Simulation summary

compound & system & functional & remark & result \\
\hline
Ge-for-Ta substitution in amorphous Ir45Ta55 & averaged over sites & RPBE on r²SCAN geometries & not checked against measurements; a learned potential made the glass; only 2 sites gave a value; sites were chosen for an easy hop of the host's atom & defect-pair binding energy with a neighbouring V_Ta (positive: attractive, negative: repulsive) -0.29 eV \\
Sn-for-Ta substitution in amorphous Ta50Si20N30 & averaged over sites & RPBE on r²SCAN geometries & not checked against measurements; a learned potential made the glass; sites were chosen for an easy hop of the host's atom & defect-pair binding energy with a neighbouring V_Ta (positive: attractive, negative: repulsive) 0.61 eV \\
Pd on Ta's site in amorphous Ta4N5 & mean over sites & PBEsol on r²SCAN geometries & not checked against measurements; a learned potential made the glass; some hops differ from the host atom's; only 1 site gave a value; sites were chosen for an easy hop of the host's atom & defect-pair binding energy with a neighbouring V_Ta (positive: attractive, negative: repulsive) -0.83 eV; vacancy-hop activation energy relative to Ta self-diffusion (migration barrier difference minus binding energy) 0.24 eV \\
Ga-for-Ta substitution in amorphous Ru37Ta37N26 & averaged over sites & PBEsol on r²SCAN geometries & not checked against measurements; a learned potential made the glass; only 2 sites gave a value; sites were chosen for an easy hop of the host's atom & defect-pair binding energy with a neighbouring V_Ta (positive: attractive, negative: repulsive) -0.17 eV; hopping barrier to a neighbouring vacant Ta site 0.40 eV; vacancy-hop activation energy relative to Ta self-diffusion (migration barrier difference minus binding energy) -0.98 eV \\
K-for-Ta substitution in amorphous Ru37Ta37N26 & averaged over sites & r2SCAN & not checked against measurements; a learned potential made the glass; some hops differ from the host atom's; only 2 sites gave a value; sites were chosen for an easy hop of the host's atom & defect-pair binding energy with a neighbouring V_Ta (positive: attractive, negative: repulsive) 0.15 eV \\